compound & symmetry & case & method & remark & result & observed \\
\hline
θ-TaN & P-6m2 & (11-20) surface, 8.8 Å film & DFT (PBEsol) & - & WF 4.52 eV & TaN (phase not stated): work function = 4.3 eV (film, approximate, gate metal) \\
monoclinic SnGe₄SiN₈ & C2/m & - & r2SCAN meta-GGA & - & unit-cell edge length a 10.13 angstrom; unit-cell edge length b 5.836 angstrom; cell length c 5.893 angstrom & - \\
orthorhombic TiZrHf₂N₄ & Cmmm & - & DFT (PBEsol) & - & enthalpy of formation -1.95 eV per atom & - \\
monoclinic Mg₂GeSiN₄ & P2₁ & V_Mg⁰ center (site 1 of 2), 32 atoms per supercell & PBEsol+D3(BJ) & - & M_tot per cell 2 Bohr magnetons; largest local magnetic moment (spin contribution) 0.445 Bohr magnetons & - \\
monoclinic V₄Ta (110) & C2/m & film 8.1 angstroms in thickness & DFT (PBE) & - & WF 4.20 eV & - \\
Mg4ZnCdO6 & C2/m & - & SevenNet-0 (machine-learned potential) & - & polycrystalline shear modulus in the Voigt-Reuss-Hill approximation 69.20 GPa; Hill Young's modulus EH 179.6 GPa; maximum zone-centre phonon frequency ω_max of the modelled cell 549.1 cm-1; E_mix (ref. Mg₂ZnO₃ and Mg₂CdO₃, both Immm) 5.305 meV atom⁻¹ & - \\
monoclinic Al₃NiPt & Cm & Zn_Al center (next to 6 Al, 2 Ni and 3 Pt), -0.5% biaxial strain in the (112̄0) plane, 1/18 doping & AM05 & doubtful: it includes the strain energy of another functional's geometry & substitutional energy 0.86 eV & - \\
antifluorite lithium selenide (111) & - & film 13.7 angstroms in thickness & DFT (PBEsol) & - & calculated minimum direct band gap 3.163 eV & - \\
tetragonal SnPbO₂ & P4/nmm & 2D form, 3 monolayers & revPBE+D3(BJ) & doubtful & CBM depth below vacuum 2.59 eV & - \\
InTe & P63/mmc & - & PET-OMat-S+D3(BJ) (machine-learned potential) & - & enthalpy of formation -0.29 eV per atom & InTe (I4/mcm): formation enthalpy = -17.2 kcal/mol (298 K) \\
WMo3SSe7 & P3m1 & neutral Cu interstitial, 36-atom cell & rev-vdW-DF2 & doubtful & M_tot per cell 0.021 Bohr magnetons; largest local magnetic moment (spin contribution) 0.003 Bohr magnetons & - \\
alpha-germanium nitride & - & Al_Ge center (site 2 of 2), substituted fraction x = 1/12 & PBE+D3(BJ) & doubtful & M_tot per cell 0.000 Bohr magnetons; largest local magnetic moment (spin contribution) 0.000 Bohr magnetons & - \\
cubic InAl₃N₄ & P4̄3m & - & revTPSS & - & E_mix (ref. AlN and InN, both F4̄3m) 52.43 meV atom⁻¹ & - \\
tetragonal Nb₄CN₂ & I4̄m2 & - & DFT (PBEsol) & - & bulk modulus B0 290 GPa & - \\
trigonal CdGeN₂ (cadmium germanium nitride) & P3m1 & - & DFT (PBEsol) & without LO-TO splitting & highest phonon wavenumber at q = 0 (without LO–TO splitting) 833 cm-1 & - \\
trigonal GaAuSc₂Te₅ & P3m1 & V_Te⁰ center (site 3 of 5), 36 atoms per supercell & rev-vdW-DF2 & - & DOS near EF (about ±0.4 eV) 0.343 states/eV per atom & - \\
tetragonal zirconium oxysulfide (100) & - & film 9.0 angstroms in thickness & DFT (PBE) & - & nearest-neighbor distance averaged over all atoms 2.303 angstrom; vertical distance between the film's topmost and bottommost nuclei 8.628 angstrom; minimum interatomic distance 2.019 angstrom & - \\
orthorhombic SnPbS₂ & Amm2 & 2D form, 2 monolayers & r2SCAN+rVV10 & - & nearest-neighbor distance averaged over all atoms 2.611 angstrom; height difference Δz between the highest and lowest atoms 8.732 angstrom; average interlayer spacing 5.849 angstrom & - \\
LaTe₃ (lanthanum tritelluride) & - & V_La⁰ center in a sheet, Te-rich case, periodic cell with 32 atoms & DFT (PBE) & doubtful & ΔEf 2.10 eV & - \\
cubic Sr₄TeSe₃ & Pm3̄m & - & DFT (PBEsol) & - & one-third of the trace of the high-frequency dielectric tensor 5.646; orientationally averaged refractive index in the long-wavelength limit 2.376; birefringence n∥ − n⊥ relative to the optic axis 0.000 & - \\
monoclinic GeSi₅N₈ & Pm & V_N⁰ center (site 8 of 8), 28 atoms per supercell & DFT-LDA & doubtful: the k-mesh, or the interpolation on it, may be too coarse & M_tot per cell 0.376 Bohr magnetons & - \\
tetragonal Zn₅SeTe₄ (100) & I4̄ & film 18.9 angstroms in thickness & DFT (PBE) & doubtful: it includes the strain energy of another functional's geometry & surface energy γ 0.50 J m⁻² & - \\
tetragonal SnO₂ (tin dioxide) & P4₂/nmc & (100) facet, film 7.2 angstroms in thickness & DFT (PBE) & - & ionisation energy 6.72 eV & SnO2 (P42/mnm): ionisation energy = 8.6 eV \\
monoclinic HfTiO₄ (hafnium titanate) & P2/c & (001) facet, film 7.6 angstroms in thickness & DFT (PBE) & - & CBM depth below vacuum 3.64 eV & - \\
ZrSn3O8 & I-42m & - & rigid-ion Morse (force field) & - & atomic volume 11.4 Å^3/atom & - \\
tetragonal Ni₂KSe₂ & I4/mmm & V_K⁰ center, 25-atom supercell, referenced to the pure elements & DFT-LDA & doubtful: it includes the strain energy of another functional's geometry & ΔEf 2.02 eV & - \\
cubic Al₄RuNi₃ & Im3̄m & - & DFT (PBEsol) & - & bulk modulus B0 185 GPa & - \\
hexagonal Ti₂SrBaTe₆ & P6̄m2 & - & DFT (PBE) & doubtful: the cell and its end members may not have kept one structure & E_mix (ref. BaTiTe₃ and SrTiTe₃, both P63/mmc) 1.399 meV atom⁻¹ & - \\
rhombohedral BiSbTe₃ & R3m & 2D form, layer count 1 & PBE+D3 & doubtful: it includes the strain energy of another functional's geometry & enthalpy of formation -0.10 eV per atom & - \\
trigonal ZrSSe & P3̄m1 & 2D form, layer count 1 & rSCAN & - & calculated minimum direct band gap 1.520 eV & - \\
zabuyelite (lithium carbonate) & C2/c & (001) facet, film 8.7 angstroms in thickness & RPBE & - & ionisation energy 5.86 eV & - \\
monoclinic Zn₂Mg₂H₅F₃ & Cm & - & RPBE & doubtful: it includes the strain energy of another functional's geometry & E_mix (ref. MgZnF₄ and MgZnH₄, both P4̄21m) 0.284 meV atom⁻¹ & - \\